DFT results

Compound; Functional; Remark; Result
bond scission in COH* to give OH* and a carbon adatom on the Al-terminated (110) facet of γ-TiAl; harmonic transition-state theory on optB88-vdW//rev-vdW-DF2; the same calculation in rev-vdW-DF2 missed its lab check on barriers; "log10(k1/s⁻¹), forward step, T = 200 °C 12.6; log10(k1/s⁻¹), forward step, T = 300 °C 12.7; log10(k1/s⁻¹), forward step, T = 400 °C 12.7; common logarithm of the rate constant of the back reaction in s⁻¹ per site, at 300 °C and unit coverages -1.7"
dissociation of adsorbed SiCl2 into adsorbed SiCl and Cl on W(110); harmonic transition-state theory on RPBE//rev-vdW-DF2; further bonds break past the saddle; "log10(k1/s⁻¹), forward step, T = 200 °C 12.0; log10(k1/s⁻¹), forward step, T = 300 °C 12.1; log10(k1/s⁻¹), forward step, T = 400 °C 12.2; common logarithm of the rate constant of the back reaction in s⁻¹ per site, at 300 °C and unit coverages -0.3; log₁₀ of the surface reaction probability per collision from the gas phase at 300 °C 0.0"